surface dissociation step CH$_{3}$CH$_{2}$CH* + * → CH$_{3}$CH$_{2}$C* + H* on Co/Si-terminated CoSi(100) / optB88-vdW//rev-vdW-DF2 (remark: the same calculation in rev-vdW-DF2 missed its lab check) / activation barrier relative to the adsorbed reactant 0.68 eV
reaction Ru(acac)2(CO)2* → Ru(acac)2(CO)* + CO* on Al-terminated RuAl(100), acac: acetylacetonate / rev-vdW-DF2 (remark: this method missed its lab check; the barrier may be far too high, as the path may not begin at the reactant's lowest pose) / activation barrier relative to the adsorbed reactant 1.87 eV / transition-state energy relative to the gas-phase reactant -2.20 eV
SiBrI* → SiBr* + I* on the Si-terminated tetragonal WSi$_{2}$(112) surface / RPBE//rev-vdW-DF2 (remark: the saddle is mainly another motion than the bond's breaking) / activation barrier relative to the adsorbed reactant 0.07 eV
elementary step CH$_{3}$N(CH$_{2}$)CH$_{3}$* + * → CH$_{3}$N(CH)CH$_{3}$* + H* on Co(0001) / optB88-vdW//rev-vdW-DF2 (remark: the same calculation in rev-vdW-DF2 missed its lab check) / activation barrier relative to the adsorbed reactant 0.61 eV
MoH$_{2}$* → MoH* + H* on the Si-terminated (10$\bar{1}$1) surface of hexagonal MoSi$_{2}$ / optB88-vdW//rev-vdW-DF2 (remark: the same calculation in rev-vdW-DF2 missed its lab check; the surface itself rearranges; an adsorbed atom has sunk below the surface; the barrier may be far too high, as the path may not begin at the reactant's lowest pose) / activation barrier relative to the adsorbed reactant 0.40 eV
scission of surface-bound Rh(CH$_{2}$CHCH$_{2}$)$_{2}$(CH$_{2}$CHCH) into surface-bound Rh(CH$_{2}$CHCH$_{2}$)$_{2}$ and CH$_{2}$CHCH on Rh(111) / optB88-vdW//rev-vdW-DF2 (remark: the same calculation in rev-vdW-DF2 missed its lab check; the saddle has no imaginary mode on a rigid slab) / activation barrier relative to the adsorbed reactant 0.17 eV
reaction SiF$_{2}$N(CH$_{3}$)$_{2}$* → N(CH$_{3}$)$_{2}$* + SiF$_{2}$* on Ni-terminated δ-Ni$_{2}$Si(100) (axes b < a < c) / optB88-vdW//rev-vdW-DF2 (remark: the same calculation in rev-vdW-DF2 missed its lab check) / activation barrier relative to the adsorbed reactant 1.28 eV
surface dissociation step AlH(CH$_{3}$)F* + * → AlH(CH$_{3}$)* + F* on Al/Ir-terminated IrAl(110) / optB88-vdW//rev-vdW-DF2 (remark: the same calculation in rev-vdW-DF2 missed its lab check; a bond is so stretched that an adsorbate may be little more than its pieces; the saddle has no imaginary mode on a rigid slab) / activation barrier relative to the adsorbed reactant 1.12 eV